[hybrid DFT (HSE06)] RaO (space group Fm-3m), La substituting for Ra, 1 in 16 (remark: doubtful): total spin magnetic moment of the cell = 0.000 μ_B, largest local spin magnetic moment μ_spin = 0.000 μ_B
[hybrid DFT (HSE06)] HgRbSbSe3 (space group P21/c), Al-for-Hg substitution, sublattice concentration 1/4 (remark: doubtful: the k-mesh, or the interpolation on it, may be too coarse): substitutional energy = -0.9 eV
[DFT (r2SCAN)] In-Ga-Sn compound In5Ga2Sn4 (space group C2/m), neutral Sn vacancy (8-fold site), 33-atom cell, chemical potentials of the pure elements: energy of formation = 0.2 eV
[MS-B86bl] ScHfCoZn (space group P4mm): DOS within ~0.4 eV of EF = 0.572 states/eV per atom, spin polarization ratio near the Fermi energy = 15.26 %
[r2SCAN+rVV10] InCaClBr2 (space group Cmcm), neutral Cl vacancy, periodic cell with 30 atoms: mean outward NN displacement Δr around the defect = 0.023 Å, maximum atomic displacement in the host lattice = 0.468 Å
[DFT (PBEsol)] Sr2GeAsSb (space group P-1) (remark: doubtful: it relaxed to a cell whose proportions differ from the given one's by over 8%; without LO-TO splitting): highest phonon wavenumber at q = 0 (without LO–TO splitting) = 262 1/cm
[DFT (r2SCAN)] In2Si2O7 (space group Fd-3m), Te substituting for In, 1 in 8 (remark: doubtful): substitutional energy = 5.7 eV
[PBEsol+DMFT] Hf2Ni12P7 (space group P-6), W substituting for Hf (18-fold site), 1 in 4: maximum long-time d-shell magnetic moment in the paramagnetic phase = 0.038 μ_B, maximum short-time (τ = 0) d-shell moment = 0.998 μ_B